r2SCAN meta-GGA run on BaLaAl2O6 [P4/mmm] finished: density = 6.212 g/cm³, mean distance to the nearest neighbour = 2.071 Å, lattice constant a = 3.858 Å, lattice constant c = 7.652 Å, mean distance from the Al site to its 6 nearest neighbours = 1.926 Å
DFT (PBEsol) run on Gd3Cd7 [#65] finished: density = 9.069 g/cm³, mean distance to the nearest neighbour = 3.008 Å, lattice constant a = 4.916 Å, lattice constant b = 19.82 Å, lattice constant c = 4.731 Å, mean distance from the Cd site to its 12 nearest neighbours = 3.211 Å
HSE06+D3 run on Ga2TeSe [#186] finished: density = 5.136 g/cm³, mean distance to the nearest neighbour = 2.506 Å, lattice constant a = 3.923 Å, lattice constant c = 16.79 Å, mean distance from the Ga site to its 4 nearest neighbours = 2.536 Å
r2SCAN meta-GGA run on BeCu2SnSe4 [#42] finished: density = 5.503 g/cm³, mean distance to the nearest neighbour = 2.340 Å
DFT (PBEsol) run on Zr2CuAl [#123] finished: density = 6.437 g/cm³, mean distance to the nearest neighbour = 2.846 Å, lattice constant a = 3.016 Å, lattice constant c = 7.744 Å, mean distance from the Cu site to its 12 nearest neighbours = 2.879 Å
DFT (PBEsol) run on Fe8Pd3Pt2Ni3 [#38] finished: density = 11.14 g/cm³, mean distance to the nearest neighbour = 2.527 Å, lattice constant a = 2.622 Å, lattice constant b = 5.218 Å, lattice constant c = 29.04 Å, mean distance from the Pd site to its 12 nearest neighbours = 2.622 Å
r2SCAN meta-GGA run on Be4CdSe2Te3 [R3m] finished: density = 5.040 g/cm³, mean distance to the nearest neighbour = 2.364 Å, lattice constant a = 3.993 Å, lattice constant c = 49.33 Å, mean distance from the Be site to its 4 nearest neighbours = 2.410 Å
r2SCAN meta-GGA run on TiCu2 [#63] finished: density = 7.306 g/cm³, mean distance to the nearest neighbour = 2.581 Å, lattice constant a = 3.739 Å, lattice constant b = 11.06 Å, lattice constant c = 3.845 Å, mean distance from the Cu site to its first shell of neighbours = 2.646 Å
DFT (PBEsol) run on antifluorite K2SnCl6, -2.25% uniaxial deformation along [110] finished: density = 2.817 g/cm³, mean distance to the nearest neighbour = 2.656 Å, shortest distance from Sn to its first shell of neighbours = 2.433 Å, longest distance from Sn to its first shell of neighbours = 2.443 Å, mean transverse strain = 0.610 %; vs observed: unstrained K2SnCl6 (cubic, Fm-3m): density = 2.71 g/cm³
DFT (PBEsol) run on Ca3AlN3 [Cmcm] finished: density = 2.898 g/cm³, mean distance to the nearest neighbour = 2.048 Å, lattice constant a = 8.517 Å, lattice constant b = 10.24 Å, lattice constant c = 4.972 Å, mean distance from the Al site to its 3 nearest neighbours = 1.851 Å; vs observed: Ca3AlN3 (monoclinic, P21/c): density = 2.993 g/cm³ (single crystal, calculated from X-ray cell)
r2SCAN meta-GGA run on Al4GeSb2Se [#121] finished: density = 3.930 g/cm³, mean distance to the nearest neighbour = 2.527 Å, lattice constant a = 5.963 Å, lattice constant c = 11.96 Å, mean distance from the Al site to its 4 nearest neighbours = 2.586 Å
r2SCAN meta-GGA run on Sn2Pb11Si [#160] finished: density = 7.691 g/cm³, mean distance to the nearest neighbour = 2.909 Å, lattice constant a = 4.787 Å, lattice constant c = 83.06 Å, mean distance from the Pb site to its 4 nearest neighbours = 2.964 Å